Simulation summary

compound, symmetry, method, volume [Å³ per atom]
Ag5AlS4, P21, r2SCAN+rVV10, 20.2